{"compound": "Mg₂NbN₃", "space_group": "C2/c", "system": "vanadium at the Mg position", "method": "r²SCAN with HSE06 band edges", "remark": "further charges may be stable", "no. of unpaired e⁻ (charge +3)": 0.00, "no. of unpaired e⁻ (charge +2)": 1, "no. of unpaired e⁻ (charge +1)": 2, "no. of unpaired e⁻ (charge -1)": 0.00}
{"compound": "Cd2SnGeP4", "space_group": "I-4", "system": "Sn on Cd's site, site 2a at 0 0 0", "method": "r²SCAN with HSE06 band edges", "remark": "further charges may be stable", "no. of unpaired e⁻ (charge +2)": 0.00, "no. of unpaired e⁻ (charge +1)": 1}
{"compound": "BaBi2O4", "space_group": "C2/m", "system": "N on O's site, site 4i at 0.08 0 0.17", "method": "r²SCAN+rVV10 with HSE06 band edges", "no. of unpaired e⁻ (charge +3)": 2, "no. of unpaired e⁻ (charge +2)": 1, "no. of unpaired e⁻ (charge +1)": 0.00, "no. of unpaired e⁻ (charge -1)": 0.00}
{"compound": "WSeS", "space_group": "P3̄m1", "system": "Re at the W position", "method": "r²SCAN+rVV10 with HSE06 band edges", "no. of unpaired e⁻ (charge +1)": 0.00, "no. of unpaired e⁻ (charge 0)": 1, "no. of unpaired e⁻ (charge -1)": 0.00}
{"compound": "CaZrSi₂O₇", "space_group": "C2", "system": "La at the Ca position", "method": "r²SCAN with HSE06 band edges", "remark": "further charges may be stable", "no. of unpaired e⁻ (charge +1)": 0.00, "no. of unpaired e⁻ (charge 0)": 1}
{"compound": "MgGeN₂", "space_group": "I4̄2d", "system": "Ge on the N site", "method": "r²SCAN with HSE06 band edges", "no. of unpaired e⁻ (charge +3)": 0.00, "no. of unpaired e⁻ (charge 0)": 1, "no. of unpaired e⁻ (charge -1)": 0.00}
{"compound": "Zn₂GeSiN₄", "space_group": "P2₁", "system": "C at the N position, Wyckoff site 2a, x = 0.44, y = 0.87, z = 0.39", "method": "r²SCAN with HSE06 band edges", "no. of unpaired e⁻ (charge +3)": 0.00, "no. of unpaired e⁻ (charge +1)": 0.00, "no. of unpaired e⁻ (charge 0)": 1, "no. of unpaired e⁻ (charge -1)": 0.00}
{"compound": "BaS₃", "space_group": "P4̄2₁m", "system": "P at the S position, 2c site (0, 0.5, 0.21)", "method": "r²SCAN+rVV10 with HSE06 band edges", "no. of unpaired e⁻ (charge +1)": 0.00, "no. of unpaired e⁻ (charge 0)": 1, "no. of unpaired e⁻ (charge -1)": 0.00}
{"compound": "Cu₆SnWSe₈", "space_group": "F4̄3m", "system": "Sn vacancy", "method": "r²SCAN with HSE06 band edges", "no. of unpaired e⁻ (charge +2)": 0.00, "no. of unpaired e⁻ (charge +1)": 1, "no. of unpaired e⁻ (charge 0)": 0.00, "no. of unpaired e⁻ (charge -2)": 2}
{"compound": "KCuS", "space_group": "Pnma", "system": "Mg at the Cu position", "method": "r²SCAN+rVV10 with HSE06 band edges", "no. of unpaired e⁻ (charge +1)": 0.00, "no. of unpaired e⁻ (charge 0)": 1}
{"compound": "LaLuO₃", "space_group": "Pnma", "system": "vanadium at the Lu position", "method": "r²SCAN with HSE06 band edges", "no. of unpaired e⁻ (charge +2)": 0.00, "no. of unpaired e⁻ (charge +1)": 1, "no. of unpaired e⁻ (charge 0)": 2, "no. of unpaired e⁻ (charge -1)": 3}
{"compound": "t-ZrO₂", "system": "Ru at an interstitial site", "method": "r²SCAN with HSE06 band edges", "remark": "further charges may be stable", "no. of unpaired e⁻ (charge +4)": 0.00, "no. of unpaired e⁻ (charge +3)": 1, "no. of unpaired e⁻ (charge +2)": 0.00, "no. of unpaired e⁻ (charge 0)": 0.00}